Calculated properties

compound	space group	case	theory	remark	result
WMoCuAl5	#123	biaxially strained by +1.6% in the (001) plane, cell otherwise fixed	PW91	-	strain energy per atom 8.710 meV atom⁻¹; average in-plane stress (tensile positive) 5.690 GPa
ordered Ta0.75Nb0.25As0.75P0.25	#5	biaxially strained by +1.6% in the (001) plane	PBE	-	strain energy per atom 10.52 meV atom⁻¹; average in-plane stress (tensile positive) 6.025 GPa
Mg2OsH6	#225	biaxially strained by +1.5% in the (111) plane	PET-OMat-S (machine-learned potential)	-	strain energy per atom 1.767 meV atom⁻¹; average in-plane stress (tensile positive) 2.249 GPa
NbRu4MoC6	P-6m2	+1.5% uniaxial strain along [0001]	MACE-MPA-0 (machine-learned potential)	-	strain energy per atom 3.487 meV atom⁻¹; uniaxial tensile stress (negative in compression) 7.530 GPa
rutile germanium dioxide	#136	uniaxial [100] strain of -1.6%	SevenNet-l3i5 (machine-learned potential)	-	strain energy per atom 1.368 meV atom⁻¹; uniaxial tensile stress (negative in compression) -2.809 GPa
KCuH3	#140	uniaxial [110] strain of -1.2%	r2SCAN	doubtful: the cells may differ in a second way, such as a distortion that only some of them made, so their differences needn't come from the stated change	strain energy per atom -1.942 meV atom⁻¹; uniaxial tensile stress (negative in compression) 0.550 GPa
HgGeTe2	-	sheet, under an in-plane biaxial strain of +1.2%	PBEsol	-	strain energy per atom 1.050 meV atom⁻¹; mean normal membrane stress (tension positive) 0.302 N/m
IrPt3Si4	#6	biaxially strained by +2.4% in the (010) plane	PET-MAD-S 1.6 (machine-learned potential)	-	strain energy per atom 14.47 meV atom⁻¹; average in-plane stress (tensile positive) 6.279 GPa
NbVO5	Cm	+2.4% biaxial strain in the (010) plane	MACE-MPA-0 (machine-learned potential)	-	strain energy per atom 7.918 meV atom⁻¹; average in-plane stress (tensile positive) 3.545 GPa
LiAsO3 (lithium metaarsenate)	#167	biaxially strained by +0.5% in the (0001) plane	PBEsol	-	strain energy per atom 0.090 meV atom⁻¹; average in-plane stress (tensile positive) 0.723 GPa
ordered Hf0.5Zr0.25Ti0.25N	#65	[001], [010] shear strain component = +3.6%	PET-OMAD-S (machine-learned potential)	-	strain energy per atom 4.752 meV atom⁻¹; shear stress component 3.850 GPa
WMoO6	P4cc	-1.5% biaxial strain in the (100) plane, other dimensions held	CHGNet 0.3.0 (machine-learned potential)	doubtful	strain energy per atom 5.720 meV atom⁻¹; average in-plane stress (tensile positive) -3.520 GPa
In5Ga2PAs6	#160	biaxially strained by +1.5% in the (0001) plane	PBEsol	-	strain energy per atom 4.303 meV atom⁻¹; average in-plane stress (tensile positive) 1.760 GPa
Ir2CoAl3	#12	uniaxial [010] strain of +1.2%	SevenNet-0 (machine-learned potential)	-	strain energy per atom 0.432 meV atom⁻¹; uniaxial tensile stress (negative in compression) 0.962 GPa
PbCdSe2	#166	biaxially strained by +3% in the (0001) plane	SevenNet-0 (machine-learned potential)	-	strain energy per atom 10.34 meV atom⁻¹; average in-plane stress (tensile positive) 1.978 GPa
Ni9Sn2Sb	I4/mmm	+3% uniaxial strain along [100], other dimensions held	SevenNet-l3i5 (machine-learned potential)	-	strain energy per atom 7.678 meV atom⁻¹; uniaxial tensile stress (negative in compression) 6.130 GPa
ordered Ba0.5Sr0.5TaO3	#123	uniaxial [100] strain of +0.8%	PBE	-	strain energy per atom 0.688 meV atom⁻¹; uniaxial tensile stress (negative in compression) 2.072 GPa
Ti2HfCN2	#156	biaxially strained by -4.5% in the (11-20) plane, cell otherwise fixed	PET-OMAD-S (machine-learned potential)	-	strain energy per atom 88.64 meV atom⁻¹; average in-plane stress (tensile positive) -34.57 GPa
rock-salt SnTe	Fm-3m	+1% biaxial strain in the (001) plane	PET-OMat-S (machine-learned potential)	-	strain energy per atom 2.232 meV atom⁻¹; average in-plane stress (tensile positive) 1.045 GPa
ZrTi2N3	#164	biaxially strained by +3% in the (10-10) plane	PET-OMat-S (machine-learned potential)	-	strain energy per atom 26.31 meV atom⁻¹; average in-plane stress (tensile positive) 13.16 GPa
fcc gold	-	biaxially strained by -0.75% in the (001) plane	EAM (force field)	-	strain energy per atom 0.426 meV atom⁻¹; average in-plane stress (tensile positive) -0.550 GPa
baddeleyite-type TiO2	P21/c	+4.5% shear strain between [001] and [010]	r2SCAN	-	strain energy per atom 4.438 meV atom⁻¹; shear stress component 3.189 GPa
CrTiNbN3	#156	biaxially strained by -2% in the (0001) plane	PET-OMat-S (machine-learned potential)	-	strain energy per atom 8.084 meV atom⁻¹; average in-plane stress (tensile positive) -6.534 GPa
ordered AsSbSe0.5Te2.5	#6	biaxially strained by -1% in the (001) plane	PBE+D3(BJ)	-	strain energy per atom 1.419 meV atom⁻¹; average in-plane stress (tensile positive) -0.798 GPa